DFT results

Crystal, Space group, System, Method, Remark, Result
atomic Br adsorbed on Al-terminated Al3Ta(110) precovered with 17.9 Ta per nm², -, 1.4 nm² cell, optB88-vdW//rev-vdW-DF2, the same calculation in rev-vdW-DF2 missed its lab check on clean surfaces, Ead (negative = bound) -4.70 eV; coverage-induced change in adsorption energy from the clean surface (positive if weaker) -1.27 eV
sapphire (Al2O3), -, "nearest-neighbor Hf_Al–Y_Al pair, charge +1, atom: Y with 9 O at 2.05 to 2.96 Å, part of the defect", r2SCAN ΔSCF, "such values missed their lab check, which had only other elements", Y 3d core-level binding energy shift relative to substitutional Y on the Al site in charge state 0 0.54 eV; Y 3d initial-state CLS vs. Y_Al (q = 0) 0.60 eV; final-state contribution to the Y 3d core-level shift relative to Y on the Al site in charge state 0 -0.06 eV
a-InGaZnO (In:Ga:Zn = 2:3:1), -, "Ga atom (bonded to 5 O; 2.61 Å from the defect) at an O vacancy (charge +2; the missing O was bonded to 1 In, 1 Ga and 1 Zn; nearest metals Zn at 2.3 Å, In at 2.4 Å, Ga at 2.6 Å, In at 3.0 Å and In at 3.2 Å)", DFT-r2SCAN, such values missed their lab check; a learned potential made the glass; includes a lasting rearrangement of the glass, nuclear quadrupole coupling constant C_Q of ⁷¹Ga -15.7 MHz; asymmetry parameter of the nuclear quadrupole interaction 0.73
AlN, -, "Sb_N, charge +3, spin 3/2, about C3v symmetry, nucleus: Al with 3 N at 1.82 to 1.83 Å and 1 Sb at 2.55 Å, 2.55 Å from the atom with the most spin, mean of 3 alike", DD-PBE0 on HSE06 geometries, the ground state is unsure, ²⁷Al quadrupolar coupling constant 22.4 MHz; integrated spin magnetization in the atom's Voronoi volume 0.120 electrons
substitutional Mn on the Pt site in freestanding 1T-PtSe2 monolayer, -, -, r2SCAN+rVV10, not checked against measurements, formation energy when neutral (from α-Mn and fcc Pt) -0.69 eV
TiSi2, #63, "B_i diffusion, via a kick-out step in which B replaces a lattice Si atom", DFT-r2SCAN, "not checked against measurements; one hop wasn't confirmed by a DFT saddle, so a barrier may be higher; reaching this path from the most stable site may cost more", energy barrier to diffusion parallel to the (010) plane uncorrected for zero-point vibrations 1.52 eV; energy barrier to diffusion parallel to the (010) plane including zero-point vibrational energy 1.47 eV
gaseous WH2Cl3, -, -, ωB97X-D3(BJ), a structure keeps a stray imaginary mode, μ_tot 0.57 D
H:Si(100)-2×1 with both atoms of every dimer singly terminated, -, "reaction Si-H* + Al(OiPr)3 → Si-Al(OiPr)2* + iPrOH (ligand exchange on a hydrogen-ended surface), slab area 1.18 nm² per cell", r2SCAN+rVV10, crowded by its periodic images, outward dipole moment of the cell at the transition state relative to the unreacted surface 0.30 e Å; net charge on the reacting Si atom from Hirshfeld population analysis of the transition state -0.01 e; net charge on the reacting H atom from Hirshfeld population analysis of the transition state 0.03 e; net charge on the reacting Al atom from Hirshfeld population analysis of the transition state 0.49 e; net charge on the reacting O atom from Hirshfeld population analysis of the transition state -0.19 e